## Ac4Al3VO12 (space group Im-3m)
r²SCAN+U results
m(V): 1.51 μ_B

## HfCo2Ga5 (space group I4/mmm)
r2SCAN meta-GGA results
DOS(E_F): 0.35 per eV per atom

## Ba4 Co3 Gd1 O12 (space group Cm)
r²SCAN+U results
effective density of states for holes at room temperature: 3.2e+20 cm⁻³
separation of the two highest valence bands in the VBM spin channel: 0.14 eV
E_VBM − E_VBM(opposite spin): 0.15 eV

## C9H6O4Zn (space group P21/c)
HSE06 hybrid DFT results
theoretical energy band gap: 3.99 eV